First-principles data

GGA-PBEsol predicts that CoPdNi2In [P3m1] has a DOS within ~0.2 eV of E_F of 1.117 states/eV per atom, a spin polarisation of the electronic states near the Fermi level of -66.52 %, a Hill-averaged shear modulus G_H of 37.37 GPa, a Young's modulus (Voigt–Reuss–Hill average) of 103.6 GPa, an elastic modulus C11 of 210.8 GPa and an elastic modulus C12 of 155.1 GPa.